Simulation summary

When the etch step (*O)3Si(OH) + H2O(g) → (*O)2Si(OH)2 + *OH (H2O breaking the Si-O back bond, with a neighbouring group of the surface as the proton's relay) on SiO2 (amorphous, free surface OH: 1.4 nm⁻²) (at the Si that starts bonded to O at 1.62, O at 1.64, O at 1.64 and O at 1.66 Å, whose 1.64 Å bond breaks, 1.45 nm² cell) is calculated with RPBE//r2SCAN+rVV10 (remark: not checked against measurements; one patch of a glass that a learned potential made; one site of one small amorphous model; other bonds change too; the surface is metastable, as it has a lower form), the energy of reaction (infinitely separated reactants to product) is -0.04 eV.

We ran optB88-vdW//rev-vdW-DF2 on the reaction MoCl4* + SiI3* → MoCl3* + SiClI3* on the Si-terminated Mo5Si3(110) surface (remark: this method puts whole depositions too far uphill; a bond is so stretched that an adsorbate may be little more than its pieces) and found that its surface reaction energy ΔE, each adsorbate in its own cell is -1.07 eV.

When the reaction Hf(MeCp)2(NH)* + H* → Hf(MeCp)(NH)* + MeCpH* on Hf/N-terminated HfN(100) (MeCpH: 1-methylcyclopentadiene) is calculated with optB88-vdW//rev-vdW-DF2 (remark: this method puts whole depositions too far uphill; an adsorbate's ring lies on the surface, and has nearly left its metal), the surface reaction energy ΔE, each adsorbate in its own cell is 0.46 eV.

When the etch step PF3(g) → F (on 1 Ga) + PF2 (on 1 Ga and 1 N), with the surface's Ga-N formed, and Ga-N parted (PF3 breaking its P-F bond) on (10-10) face of GaN with no preadsorbed species (0.99 nm² cell) is calculated with r2SCAN+rVV10 (remark: not checked against measurements), the energy of reaction (infinitely separated reactants to product) is -2.20 eV.